Pt$_5$Ga$_3$ intermetallic [Cmmm, No. 65] (r2SCAN-relaxed structure, c < a < b) was studied in LAK + Boltzmann transport with a constant mean free path (remark: the same calculation in r2SCAN missed its lab check; the lattice has imaginary phonons at 295 K in one or more functionals; so anisotropic that a polycrystal's value can lie far from the mean), where its weak-field ordinary Hall coefficient at 295 K with the magnetic field along the a axis equals -3.99 ×10⁻¹⁰ m³/C, its low-field Hall coefficient R$_0$ for H ∥ b at T = 295 K equals -2.82 ×10⁻¹⁰ m³/C, its ordinary part of the weak-field Hall coefficient at 295 K for H//c (R$_H$ < 0 if electron-like) equals -2.11 ×10⁻¹⁰ m³/C and its low-field ordinary Hall constant at 295 K, averaged over field directions (positive if hole-like) equals -2.97 ×10⁻¹⁰ m³/C.

Within HSE06 + Boltzmann transport with a constant relaxation time, ordered Mg$_{0.625}$Hg$_{0.375}$ [P6$_3$/mcm, No. 193] (cell and coordinates from the r²SCAN meta-GGA) (remark: the same calculation in r2SCAN missed its lab check on Hall coefficients for a constant mean free path) is found to have a weak-field ordinary Hall coefficient at 295 K with the magnetic field along the a axis of 4.44 ×10⁻¹⁰ m³/C, an ordinary part of the weak-field Hall coefficient at 295 K for H//c (R$_H$ < 0 if electron-like) of 4.84 ×10⁻¹⁰ m³/C and a low-field ordinary Hall constant at 295 K, averaged over field directions (positive if hole-like) of 4.58 ×10⁻¹⁰ m³/C.

NbPS [Immm, No. 71] (r²SCAN geometry, a < b < c setting) was studied in LAK + Boltzmann transport with a constant relaxation time (remark: the same calculation in r2SCAN missed its lab check on Hall coefficients for a constant mean free path; so anisotropic that a polycrystal's value can lie far from the mean), where its weak-field ordinary Hall coefficient at 295 K with the magnetic field along the a axis equals 0.634 ×10⁻¹⁰ m³/C, its low-field Hall coefficient R$_0$ for H ∥ b at T = 295 K equals -7.30 ×10⁻¹⁰ m³/C, its ordinary part of the weak-field Hall coefficient at 295 K for H//c (R$_H$ < 0 if electron-like) equals -3.58 ×10⁻¹⁰ m³/C and its low-field ordinary Hall constant at 295 K, averaged over field directions (positive if hole-like) equals -3.41 ×10⁻¹⁰ m³/C.

Within r2SCAN + SOC + Boltzmann transport with a constant relaxation time, LaRh$_3$ intermetallic [R$\bar{3}$m, No. 166] (cell and coordinates from the r²SCAN meta-GGA) (remark: the same calculation in r2SCAN missed its lab check on Hall coefficients for a constant mean free path) is found to have a weak-field ordinary Hall coefficient at 295 K with the magnetic field along the a axis of 1.56 ×10⁻¹⁰ m³/C, an ordinary part of the weak-field Hall coefficient at 295 K for H//c (R$_H$ < 0 if electron-like) of 2.35 ×10⁻¹⁰ m³/C and a low-field ordinary Hall constant at 295 K, averaged over field directions (positive if hole-like) of 1.82 ×10⁻¹⁰ m³/C.